Computed values

According to PBE0-D3(BJ), the gas-phase reaction Ag(dmp) → Ag + dmp (dmp: 3-dimethylaminopropyl) has a Ag-C distance to the leaving ligand in the reactant of 2.126 Å, a Ag-N distance to the leaving ligand in the reactant of 2.732 Å, a total Wiberg-Mayer bond order to the leaving ligand of 0.91, a Bader charge on the leaving ligand in the reactant of -0.22 e and an electronic dissociation energy to unrelaxed fragments of 202 kJ/mol. At the PBE0-D3(BJ) level, the gas-phase reaction AgCl(C2Me2) → AgCl + butyne (C2Me2: 2-butyne, butyne: 2-butyne) shows a Ag-C distance to the leaving ligand in the reactant of 2.257 Å, a total Wiberg-Mayer bond order to the leaving ligand of 0.39, a Bader charge on the leaving ligand in the reactant of 0.15 e and an electronic dissociation energy to unrelaxed fragments of 133 kJ/mol. According to PBE0-D3(BJ), the gas-phase reaction AgMe → Ag + Me has a Ag-C distance to the leaving ligand in the reactant of 2.091 Å, a total Wiberg-Mayer bond order to the leaving ligand of 0.95, a relaxed force constant of the bond that breaks of 164 N/m, a Bader charge on the leaving ligand in the reactant of -0.20 e and an electronic dissociation energy to unrelaxed fragments of 205 kJ/mol.